Computed values

Q: What does rev-vdW-DF2 give for monoclinic Hf2PtS2Se4 (space group Cm)?
A: The conduction-band effective mass is 1.39 mₑ.

Q: What does mBEEF give for rhombohedral Na2InBiI6 (space group R3) (+0.5% (0001) biaxial strain)?
A: The conduction-band effective mass is 0.89 mₑ.